At the DFT-PBEsol level, Hg$_4$MnTe$_4$Se [No. 82] shows a shear modulus of 13 GPa and a Young's modulus of 36 GPa.
According to DFT (r2SCAN), rock-salt BaO [Fm-3m] has a depth of the self-trapped hole's level of 1.07 eV and a hole self-trapping energy of 0.15 eV.
At the r2SCAN+rVV10 level, Mg$_2$ZnTe$_3$ [No. 9] shows a density of 4.35 g/cm³, an energy above competing phases of 14 meV/atom and a cohesive energy of 2.99 eV/atom.
According to hybrid DFT (HSE06), Cs$_2$NbSeBr$_5$ [No. 107] has a calculated band gap of 2.19 eV.
At the DFT (r2SCAN) level, a (0 2 1) slab of Lu$_2$Hf$_2$O$_7$ [No. 12] shows a surface energy of 1.26 J/m².
At the optB86b-vdW level, Ta2Se [P4/nmm] shows a depth of a free layer's highest filled level below the vacuum's of 3.88 eV, a step in the vacuum level across a free layer of 0.00 eV, a calculated excess of a free layer's band gap over the crystal's of 0.00 eV, a net moment of a free layer of 0 μB per nm² and an exfoliation energy of 34.0 meV/Å².
At the DFT (r2SCAN) level, the (001) surface of Eu2Ge [Pnma] (remark: on (001), with the saddle 0.02 eV below the gas) shows a barrier to splitting gaseous NH3 in r2SCAN of 0.00 eV.
According to r2SCAN+rVV10, Zr$_3$InS [No. 63] has a net magnetic moment of 0.00 μB per atom.